Calculated properties

Compound & Functional & Remark & Result \\
\hline
surface reaction SiH3SiH2* → SiH3* + SiH2* on the Si termination of TiSi(210) indexed with b < c < a & harmonic transition-state theory on rev-vdW-DF2 & this method missed its lab check on barriers & decadic logarithm of the forward rate coefficient in s⁻¹ at 200 °C 3.7; decadic logarithm of the forward rate coefficient in s⁻¹ at 300 °C 5.3; decadic logarithm of the forward rate coefficient in s⁻¹ at 400 °C 6.5; log10 of the reverse rate constant in s⁻¹ at 300 °C, per site at unit coverages 7.5 \\
decomposition of surface-bound CH3NC(CH3)N to CH3CNCH3* and N* on Ru/Si-terminated CsCl-type RuSi (110) & harmonic transition-state theory on r2SCAN+rVV10//rev-vdW-DF2 & the same calculation in rev-vdW-DF2 missed its lab check on barriers & decadic logarithm of the forward rate coefficient in s⁻¹ at 200 °C 5.3; decadic logarithm of the forward rate coefficient in s⁻¹ at 300 °C 6.5; decadic logarithm of the forward rate coefficient in s⁻¹ at 400 °C 7.3; log10 of the reverse rate constant in s⁻¹ at 300 °C, per site at unit coverages 8.5 \\
the reaction IrCl(CO)3* + H* → Ir(CO)3* + HCl* on Si-terminated IrSi(011) (axes b < a < c) & harmonic transition-state theory on r2SCAN+rVV10//rev-vdW-DF2 & the same calculation in rev-vdW-DF2 missed its lab check on barriers; the barrier may be too low, as DFT didn't follow the whole path; a much lower path may exist & log10 k_fwd (s⁻¹ per site, unit coverages) at 200 °C -2.2; log10 k_fwd (s⁻¹ per site, unit coverages) at 300 °C 0.5; log10 k_fwd (s⁻¹ per site, unit coverages) at 400 °C 2.5; log10 of the reverse rate constant in s⁻¹ at 300 °C, per site at unit coverages 5.9 \\
reaction H2O* + O* → 2 OH* on Ni/Si-terminated NiSi(010) (axes b < a < c) & harmonic transition-state theory on RPBE//rev-vdW-DF2 & - & log10 k_fwd (s⁻¹ per site, unit coverages) at 200 °C 11.5; log10 k_fwd (s⁻¹ per site, unit coverages) at 300 °C 11.6; log10 k_fwd (s⁻¹ per site, unit coverages) at 400 °C 11.7; log10 of the reverse rate constant in s⁻¹ at 300 °C, per site at unit coverages 5.3 \\
SiH2CH3* → CH3* + SiH2* reaction on nickel-terminated δ-Ni2Si(100) (axes b < a < c) & harmonic transition-state theory on rev-vdW-DF2 & this method missed its lab check on barriers & decadic logarithm of the forward rate coefficient in s⁻¹ at 200 °C 1.6; decadic logarithm of the forward rate coefficient in s⁻¹ at 300 °C 3.5; decadic logarithm of the forward rate coefficient in s⁻¹ at 400 °C 4.8; log10 of the reverse rate constant in s⁻¹ at 300 °C, per site at unit coverages 10.7 \\
reaction CH2CHO* + O* → CHCHO* + OH* on the W(110) surface & harmonic transition-state theory on r2SCAN+rVV10//rev-vdW-DF2 & the same calculation in rev-vdW-DF2 missed its lab check on barriers & log10 k_fwd (s⁻¹ per site, unit coverages) at 200 °C -1.3; log10 k_fwd (s⁻¹ per site, unit coverages) at 300 °C 1.2; log10 k_fwd (s⁻¹ per site, unit coverages) at 400 °C 3.0; log10 of the reverse rate constant in s⁻¹ at 300 °C, per site at unit coverages 7.0 \\
the reaction Mo(CO)5* → Mo(CO)4* + CO* on Si-terminated hexagonal MoSi2(10-11) & harmonic transition-state theory on RPBE//rev-vdW-DF2 & the surface itself rearranges & decadic logarithm of the forward rate coefficient in s⁻¹ at 200 °C 10.9; decadic logarithm of the forward rate coefficient in s⁻¹ at 300 °C 11.3; decadic logarithm of the forward rate coefficient in s⁻¹ at 400 °C 11.6 \\
the reaction SiHF3* → SiHF2* + F* on Mo(110) & harmonic transition-state theory on RPBE//rev-vdW-DF2 & the path may rise further; it probably has a faster way to split; only an estimate, as no saddle converged; the reactant is unbound in this method, so this means little & decadic logarithm of the forward rate coefficient in s⁻¹ at 200 °C 12.7; decadic logarithm of the forward rate coefficient in s⁻¹ at 300 °C 12.7; decadic logarithm of the forward rate coefficient in s⁻¹ at 400 °C 12.6 \\